First-principles data

Crystal & Space group & Theory & Mean Sc–neighbor distance (16 nearest neighbors) [angstrom] \\
\hline
orthorhombic Ir4V2Ti2ScY & C222 & r2SCAN meta-GGA & 3.272 \\